DFT results

Within Boltzmann equation in r2SCAN+U, Cs2Li3VO4 (space group Ibam) (temperature: 300) is found to have an average frequency-normalised phonon broadening at 300 K at the r2SCAN+U level of 4.7 % and a coherence fraction κC/κL at 300 K (r2SCAN+U, BTE) of 19.45 %.
Ni2NaO4 (space group P21/m) (temperature: 300) was studied in Boltzmann equation in r2SCAN+U, where its average frequency-normalised phonon broadening at 300 K at the r2SCAN+U level equals 1.2 % and its coherence fraction κC/κL at 300 K (r2SCAN+U, BTE) equals 3.17 %.